ThCo4Sn intermetallic (F-43m)
functional: DFT (r2SCAN)
remark: the magnetic order is undecided
maximum local magnetic moment: 1.71 μB
net magnetization: 0.73 T
unsigned degree of spin polarisation at E_F: 92 %
energetic preference for ferromagnetism over the lowest-lying alternative ordering: 0.0 meV per magnetic atom

potassium manganese vanadium oxide (K2Mn3V8O17) (P1)
functional: r2SCAN+U
atomic volume: 12 Å^3/atom

HP2O2F3 (P-1)
functional: r2SCAN+D4
atomic volume: 15 Å^3/atom

LaAl2(BO3)3 (P321)
functional: hybrid DFT (HSE06)
calculated band gap: 7.3 eV

Si3(NH3)Cl11N (P1)
functional: r2SCAN+D4
net magnetic moment μ: 0.0 μ_B/atom

Rb2Li2PbO4 (C2/m)
functional: DFT (r2SCAN)
crystal density: 5.81 g/cc
E_compound − E_competing phases: -5 meV per atom
cohesive energy E_c: 3.65 eV/atom

Li2NiO3 (C2/m)
functional: DFT-PBE
enthalpy of formation: -1.5 eV/atom

hafnium manganese silicide (Hf2MnSi2) (P4/mbm)
functional: DFT (r2SCAN)
maximum local magnetic moment: 3.17 μB
net magnetization: 0.37 T
unsigned degree of spin polarisation at E_F: 27 %
energetic preference for ferromagnetism over the lowest-lying alternative ordering: 62 meV per magnetic atom

europium iridium hydride (Eu2IrH5) (I4mm)
functional: r2SCAN+U, with Eu²⁺ and U = 5 eV
energy position of the first unoccupied 4f state from r²SCAN+U: 8.9 eV
uppermost filled 4f level position calculated with r2SCAN + Hubbard U: -1.5 eV

SrEuCl2F2 (P4mm)
functional: DFT (r2SCAN)
calculated minimum direct band gap: 1.35 eV

gallium titanium sulfide (GaTi4S8) (F-43m)
functional: DFT-PBE
atomic volume: 19 Å^3/atom

thallium tantalum tungsten oxide (TlTaWO6) (Ima2), temperature: 1200
functional: PET-MAD
mean linear thermal expansion coefficient from 300 to 1200 K by molecular dynamics with a universal interatomic potential: 3.5 10⁻⁶/K

samarium lead carbide (Sm3PbC) (Pm-3m), U: 5, valence: 3
functional: r2SCAN+U, with Sm³⁺ and U = 5 eV
uppermost filled 4f level position calculated with r2SCAN + Hubbard U: -5.5 eV
energy position of the first unoccupied 4f state from r²SCAN+U: 0.2 eV

TiNbCo2Sn2 intermetallic (P-4m2)
functional: DFT-PBEsol
atomic volume: 17 Å^3/atom

Cs3LaV2O8 (P-3m1)
functional: r2SCAN+rVV10
shear modulus: 19 GPa
Young's modulus of elasticity: 51 GPa

AcTaO4 (I41/a)
functional: DFT (r2SCAN)
optical dielectric constant calculated with r2SCAN: 3.87

U2O4Br3Cl (C2/m)
functional: r2SCAN+U
crystal density: 3.51 g/cc

manganese cobalt iridium silicide (MnCoIrSi) (P4/nmm)
functional: DFT (r2SCAN)
net magnetic moment μ: 1.2 μ_B/atom

Ge(SeO3)2 (P21/c)
functional: DFT-PBE
crystal density: 4.31 g/cc
E_compound − E_competing phases: 39 meV per atom
cohesive energy E_c: 4.07 eV/atom
measured: density 4.336 g/cm³ (α, monoclinic, single crystal, X-ray density from lattice parameters)

InAl4P5 (Pna21)
functional: r2SCANh
calculated minimum direct band gap: 2.72 eV
crystal density: 2.94 g/cc
E_compound − E_competing phases: 6 meV per atom

AcNpO4 (P21/c)
functional: DFT-PBEsol
enthalpy of formation: -3.2 eV/atom

Li13Si3 (P2/m)
functional: DFT-PBE
enthalpy of formation: -0.2 eV/atom

orthorhombic SmTiO3
functional: DFT (r2SCAN)
enthalpy of formation: -3.5 eV/atom

Li3WO3F3 (Cm)
functional: DFT (r2SCAN)
atomic volume: 11 Å^3/atom